| Formula | Case | Functional | Remark | Ea(from adsorbed state, 250 °C) in the Arrhenius rate law [eV] | log10 of the first-order rate constant for reaction of the adsorbed species, in s⁻¹, at 250 °C | Base-10 logarithm of the reverse rate coefficient in s⁻¹ at 250 °C | log10 of the reactive sticking coefficient at 250 °C |
|---|---|---|---|---|---|---|---|
| amorphous HfO2 with 6.7 OH per nm² | reaction O-H* + B2H6 → O-B2H5* + H2, 1.19 nm² cell, gas at 10 Pa | transition-state theory on optB88-vdW//r2SCAN+rVV10 | r2SCAN+rVV10 missed its lab check on sticking probabilities; a lower path may exist; one patch of a glass that a learned potential made; other bonds change too | 0.68 | 4.3 | 1.5 | -6.1 |